First-principles data

We ran r²SCAN, from the optical spectrum on Ti4C3N in Pm-3m (wavelength: 633, thickness: 10) and found that its plasma frequency of the conduction electrons is 4.82 eV.
We ran r²SCAN, from the optical spectrum on WRu2Ir in Cmcm, No. 63 (wavelength: 633, thickness: 10) and found that its plasma frequency of the conduction electrons is 4.87 eV.